We ran r²SCAN on the (11-20) surface plane of trigonal ZrTiVN3 (zirconium titanium vanadium nitride) (space group P3m1) (9.1 Å thick film) and found that its ionisation energy is 2.8 eV.

We ran LDA on the (100) tetragonal GeSiO4 surface (space group P-42_1m) (6.5 Å thick film) and found that its ionisation energy is 8.6 eV.

When a (110)-oriented film of AlSb (aluminum antimonide) (thickness: approx. 9 Å) is calculated with HSE06@PBE, the ionisation energy is 5.2 eV.

When the (010) surface plane of monoclinic InGaAlAs3 (indium gallium aluminum arsenide) (space group Cm) (4.1 Å thick film) is calculated with GGA-PBEsol, the ionisation energy is 5.3 eV.

When an ultrathin sheet of monoclinic LiGaCl4 (lithium gallium chloride) (space group C2/m) (1-layer) is calculated with HSE06@PBE, the ionisation energy is 8.7 eV.

We ran HSEsol on the (110) surface plane of cubic InN (indium nitride) (space group F-43m) (8.9 Å thick film) and found that its ionisation energy is 6.0 eV.

When the (100) orthorhombic PbSiO4 surface (space group Pmn2_1) (6.0 Å thick film) is calculated with GGA-PBE, the ionisation energy is 7.4 eV.

When the (100) surface of In2Ga3As5 (space group Imm2) (8.4 Å film) is calculated with GGA-PBE, the ionisation energy is 4.9 eV.